Simulation summary

[r2SCAN] CdHg3O4 [Pm-3m] (remark: doubtful: the cell and its end members may not have kept one structure): energy of mixing from CdO and HgO in the Fm-3m structure = 6.955 meV/atom